Computed values

Crystal	Space group	Case	Functional	Remark	Result
α-quartz SiO2	P3_221	H_i–Va_O complex, charge 0, spin 1/2, about C1 symmetry, nucleus: O with 2 Si at 1.61 to 1.62 Å, 3.36 Å from the atom with the most spin	DD-PBE0 on HSE06 geometries	this charge is never the stable one	¹⁷O isotropic hyperfine coupling constant -11.7 MHz; anisotropic part b of the ¹⁷O hyperfine interaction (A∥ = a_iso + 2b) -2.00 MHz; electric quadrupole interaction constant eQV_zz/h of O-17 -5.49 MHz; Voronoi atomic spin population ρ 0.027 electrons
amorphous TiO2 with 4.1 OH per nm²	-	HfCl4 adsorbed on a full inhibitor layer of trimethoxy(propyl)silane (bound by Si(nPr)(OMe)3 + H* → SiC5H13O2* + CH4O; 2.0 per nm²), less one molecule per cell,, 1.46 nm² cell, gas at 10 Pa	transition-state theory on rev-vdW-DF2//r2SCAN+rVV10	not checked against measurements; one patch of a glass that a learned potential made; with estimated vibrations	log₁₀ of the equilibrium fractional surface coverage of the undissociated molecule at 250 °C, reactions excluded -0.1
the aqueous cleavage of the B-O bond of [B(OH)F2-OSiH3]⁻ (a cluster model of borosilicate glass) by H3PO4	-	3 further explicit waters, etchant at 1 mol/L, dissociative path	PBE0-D3(BJ)/SMD//B3LYP-D4	this method missed its lab check; the change with temperature is unreliable; rough, as its top isn't a saddle	decadic logarithm of the Eyring–Polanyi rate per bond in s⁻¹ at 80 °C with etchant at 1 mol dm⁻³ 3.4; decadic logarithm of the Eyring–Polanyi rate per bond in s⁻¹ at 160 °C with etchant at 1 mol dm⁻³ 3.4
zinc blende SiGe	-	Va_Si–B_Ge complex, an ordered alloy, charge 0, spin 1/2, about Cs symmetry, nucleus: Ge with 3 Si at 2.39 to 2.40 Å, with the most spin	HSE06	the isotropic part lacks core polarization	isotropic component of the germanium-73 hyperfine tensor -155 MHz; ⁷³Ge axial hyperfine parameter b (defined by A∥ = a + 2b) -21.2 MHz